First-principles data

Li3AuS2 (space group Ibam, No. 72) by r²SCAN+rVV10 => crystallographic density D_x 4.64 g/cm3, E_hull (compound itself excluded from the hull) -4 meV atom⁻¹, cohesive energy 3.63 eV atom⁻¹
C6H16NBr (space group P21) by r²SCAN+rVV10 => crystallographic density D_x 1.44 g/cm3, E_hull (compound itself excluded from the hull) 50 meV atom⁻¹, cohesive energy 4.01 eV atom⁻¹
UPtAs (space group P63/mmc, No. 194) by DFT (r2SCAN) => crystallographic density D_x 13.39 g/cm3, cohesive energy 5.68 eV atom⁻¹
ThOF2 (space group C2/m) by DFT (r2SCAN) => crystallographic density D_x 8.58 g/cm3, E_hull (compound itself excluded from the hull) 48 meV atom⁻¹, cohesive energy 6.94 eV atom⁻¹ [measured: ThOF2 (phase not stated): density = 9.1 g/cm³]
YBeC2 (space group Pbam, No. 55) by DFT (r2SCAN) => crystallographic density D_x 4.70 g/cm3, E_hull (compound itself excluded from the hull) 155 meV atom⁻¹, cohesive energy 6.03 eV atom⁻¹, D(E_F) 0.18 per eV per atom
USc2P (space group P21/c, No. 14) by DFT (r2SCAN) => crystallographic density D_x 6.81 g/cm3, E_hull (compound itself excluded from the hull) 253 meV atom⁻¹, cohesive energy 4.86 eV atom⁻¹, D(E_F) 0.85 per eV per atom
Li4BeTeBr4 (space group P3m1) by DFT (r2SCAN) => crystallographic density D_x 3.29 g/cm3, cohesive energy 3.22 eV atom⁻¹
BaZn2P2 (space group P63/mmc, No. 194) by DFT (r2SCAN) => crystallographic density D_x 4.27 g/cm3, E_hull (compound itself excluded from the hull) 262 meV atom⁻¹, cohesive energy 2.93 eV atom⁻¹
Ca4EuO5 (space group I4/mmm, No. 139) by DFT (r2SCAN) => crystallographic density D_x 4.55 g/cm3, E_hull (compound itself excluded from the hull) 26 meV atom⁻¹, cohesive energy 5.63 eV atom⁻¹, D(E_F) 0.08 per eV per atom
Cs2PdF4 (space group I4/mmm) by r²SCAN+rVV10 => crystallographic density D_x 4.48 g/cm3, E_hull (compound itself excluded from the hull) 8 meV atom⁻¹, cohesive energy 3.76 eV atom⁻¹
SrBeO2 (space group C2/c, No. 15), spin-unpolarized by DFT (r2SCAN) => crystallographic density D_x 4.67 g/cm3, cohesive energy 5.80 eV atom⁻¹
Ba2YBiO6 (space group I4/m, No. 87) by DFT (r2SCAN) => crystallographic density D_x 7.00 g/cm3, E_hull (compound itself excluded from the hull) -92 meV atom⁻¹, cohesive energy 5.43 eV atom⁻¹